Compound	Symmetry	Theory	Result
Cu9ZrMg2	R-3m	r²SCAN	shortest Cu–Cu distance 2.43 angstrom; Mg–Cu nearest-neighbor distance 2.82 angstrom; Zr–Cu nearest-neighbor distance 2.82 angstrom
Cs3Ge2S4	C2/c	r²SCAN+rVV10	band center ε_3p − EF of occupied S states -2.68 eV
CdTl3Na3Cl8	R-3m	r²SCAN+rVV10	formation energy -1.60 eV per atom
AuSc2Ge	P21/m	r²SCAN	color coordinate L* 75; color coordinate a* 0.00; b* 2; metric chroma C*ab 2
Pt2PdLa2	Immm	r²SCAN	computed band gap 0.00 eV
Np3NaRb2O12	R-3m	r²SCAN	Vzz(Rb) 0.95 ×10²¹ V/m²; Rb quadrupolar asymmetry parameter ηQ 0.00; magnitude of the Rb quadrupole coupling constant 3.08 MHz; highest nuclear quadrupole resonance frequency of rubidium 1.54 MHz; Vzz(Na) 1.06 ×10²¹ V/m²; Na quadrupolar asymmetry parameter ηQ 0.00
In3ZnSr	I4mm	r²SCAN	real part of the relative permittivity at 633 nm -3.5; imaginary part of the relative permittivity at 633 nm 24
IrZnIn4	I4/mcm	r²SCAN	color coordinate L* 77; color coordinate a* -3; b* -5; metric chroma C*ab 5
RbPrHP3O10	P-1	r²SCAN shifted to the HSE06 gap	long-wavelength index of refraction 1.60; high-frequency relative permittivity 2.56; RI at 589 nm 1.61; long-wavelength Δn 0.022; Δn(589 nm) 0.022; Abbe number 75
PuBi2Rb3S6	C2/m	r²SCAN+rVV10	unsigned on-site spin magnetic moment (Pu, w/ SOC) 4.57 Bohr magnetons
Nb2Sr2O5N	P4/mmm	r²SCAN	Nb–N nearest-neighbor distance 1.98 angstrom; Nb–O nearest-neighbor distance 2.02 angstrom; Sr–O nearest-neighbor distance 2.82 angstrom; Sr–N nearest-neighbor distance 2.85 angstrom
Mg8Ir2Ga	C2/m	r²SCAN	Mg–Ir nearest-neighbor distance 2.65 angstrom; Mg–Ga nearest-neighbor distance 2.82 angstrom
AgIn3	R-3m	r²SCAN	Ag–In nearest-neighbor distance 2.89 angstrom; shortest In–In distance 3.15 angstrom
GaCuMg	Imma	r²SCAN	color coordinate L* 88; color coordinate a* 0.00; b* 2; metric chroma C*ab 2
Rb2NpF8	I4/mmm	r²SCAN+U	average Bader charge of Rb 0.94 e; average Bader charge of Np 3.21 e; average Bader charge of F -0.64 e
AlIrMnCr	F-43m	r²SCAN	Cr–Al nearest-neighbor distance 2.61 angstrom; Cr–Mn nearest-neighbor distance 2.61 angstrom; Mn–Ir nearest-neighbor distance 2.61 angstrom